Simulation summary

rutile TiO2 in P42/mnm / r²SCAN+rVV10 / calculated width of the largest electronic gap close to EF: 2.169 eV / calculated E_LUMO − E_HOMO: 2.169 eV [observed: band gap = 3.05 eV (rutile, 298 K)]
Pd2GeSi in P21, (100) surface, 9.9 Å film / GGA-PBEsol / vacuum work function: 4.60 eV
In2AlSb3 in I-4m2, (100)-oriented surface, 4.5 Å thin film / r²SCAN / IP: 5.07 eV
4H-ZnS in P63mc, Ga substituting for Zn (site 1 of 2), 25% Ga / GGA-PBE / cell parameter a: 3.898 angstrom / cell length c: 12.99 angstrom / average of the 4 shortest interatomic distances from the doping site: 2.491 angstrom / change in average atomic volume: 5.984 %
Bi3AsSb4Se6Te6 in Pm / PET-OMat-S (machine-learned potential) (remark: doubtful: it includes the strain energy of another functional's geometry) / ΔE_mix vs. Cm Bi2Sb2Se3Te3 and Cm As2Sb2Se3Te3: 8.026 meV atom⁻¹
ordered In0.5Ga0.5As in Pmc2_1 / GGA-PBE / mass per unit volume: 5.219 g cm⁻³ / mean nearest-neighbour distance: 2.538 angstrom / cell parameter a: 4.201 angstrom / b-axis length: 7.307 angstrom / cell length c: 6.932 angstrom / mean separation ⟨d⟩ between arsenic and its 4 closest neighbors: 2.587 angstrom
MgCuAl2, (001) thin film, with a thickness of about 14 Å / GGA-PBEsol / mean density of states in a window of roughly ±0.2 eV centred on EF: 0.357 states/eV per atom
GeSiO4 in P21 / GGA-PBEsol / cell parameter a: 4.994 angstrom / b-axis length: 5.033 angstrom / cell length c: 7.034 angstrom / mass per unit volume: 3.094 g cm⁻³ / mean nearest-neighbour distance: 1.665 angstrom / interaxial angle β in the conventional cell: 90.23 deg
ZrSc5GaTe2 in Amm2 / GGA-PBEsol / volume: 21.7 Å^3/atom
AgAu11In2Sn2 in I4/mmm / LDA / volume: 17.9 Å^3/atom
MoVS2Se2 in P-6m2 / rev-vdW-DF2 / mean density of states in a window of roughly ±0.4 eV centred on EF: 0.296 states/eV per atom / spin polarization ratio near the Fermi energy: -8.22 % / max. atomic spin moment ms: 0.754 Bohr magnetons
Co2Ir2C in P4/mmm / optB88-vdW / mean density of states in a window of roughly ±0.4 eV centred on EF: 1.407 states/eV per atom / spin polarization ratio near the Fermi energy: -24.78 % / max. atomic spin moment ms: 1.372 Bohr magnetons
Ba4Mg2P3Cl3 in C2/m / GGA-PBE (remark: doubtful: the gap is so narrow that the bands may be crossed or inverted) / calculated Eg: 0.14 eV
silicon(IV) oxide, (001) thin film, thickness ≈ 9 Å, S substituted for the outermost O / GGA-PBE / calculated smallest direct gap: 2.972 eV
MnZn in Pm-3m, (110)-oriented surface, 4.2 Å thin film / GGA-PBEsol / surface formation energy: 1.80 J/m^2
Janus PtSSe, neutral missing Pt atom (v_Pt), 27-atom simulation cell / optB88-vdW (remark: doubtful) / mean density of states in a window of roughly ±0.4 eV centred on EF: 0.254 states/eV per atom